First-principles data

Task: estimate the MACE-MPA-0 (machine-learned potential) result for Li2Ba2Mg2O5 (P-3m1) (remark: without LO-TO splitting).
Answer: highest optical phonon frequency at Γ 539 cm-1

Q: What does SevenNet-l3i5 (machine-learned potential) give for hexagonal C1 Hf1 In1 Mg1 (P-6m2) (remark: without LO-TO splitting)?
A: The highest optical phonon frequency at Γ is 506 cm-1.